Crystal & Symmetry & Theory & Remark & Mixing energy relative to NiZnAs and PdZnAs in the F-43m structure [meV atom⁻¹] \\
\hline
NiPd3Zn4As4 & P-43m & LAK & doubtful: it includes the strain energy of another functional's geometry & -12.31 \\